Simulation summary

## a-InGaZnO4 cooled at a rate of 270 × 10¹² K/s, 12 O atoms (those within 4 Å of the defect) at an O vacancy holding one H (charge -1; as H on metal; the missing O was bonded to 1 In, 1 Ga and 2 Zn; nearest metals Ga at 1.9 Å, Zn at 2.4 Å, Zn at 2.5 Å, In at 2.9 Å and Ga at 3.4 Å)
r²SCAN results
remark: not checked against measurements; a learned potential made the glass; it may ionize in a larger cell; metals trap two of the electrons, and in HSE06 such forms are almost never as stable as charge +1; without the cell's charged background, about 0.2 eV higher per unit of positive charge
mean initial-state O 1s binding-energy shift (relative to the same atoms without the defect): 0.03 eV